Calculated properties

compound	space group	system	theory	remark	defect formation energy [eV]
W2Mo2GeSi7	Cm	neutral W vacancy (next to 2 Ge and 8 Si), 36-atom cell, from the pure elements	DFT-LDA	doubtful: it includes the strain energy of another functional's geometry	3.00